SiHI2 adsorbed on Si-terminated tetragonal MoSi2(112) precovered with 4.0 N(CH3)2 per nm², A = 1.24 nm² by rev-vdW-DF2 (remark: the surface itself rearranges) → shortest adsorbate-surface Si-Si bond length 2.42 Å, longest I-Si bond length in the adsorbate 2.56 Å, intramolecular Si–H bond length of the adsorbed species 1.49 Å
single Ga atom adsorbed on monolayer hexagonal BN by rev-vdW-DF2 (remark: the same calculation in r2SCAN+rVV10 missed its lab check on barriers) → minimum activation energy for surface diffusion by hopping 0.020 eV
the product complex of the gas-phase ligand exchange WH(O)2Cl + SiH4 → WH2(O)2 + SiH3Cl, singlet by r2SCAN-D4//ωB97X-D3(BJ) (remark: not checked against measurements) → H(298 K) − ΣH(free reactants, 298 K) 39.0 kJ/mol
tungsten disilicide (#139), Rh diffusion via vacancies, on the Si sublattice, in a pair with one Si vacancy by DFT-r2SCAN (remark: not checked against measurements; an upper bound; activation energies built on it missed their lab check) → migration barrier within the (001) plane 0.95 eV, upper bound on the barrier to 3D long-range migration, E_m 2.97 eV, highest saddle-point energy for solute jumps, relative to the most stable solute–vacancy pair 0.28 eV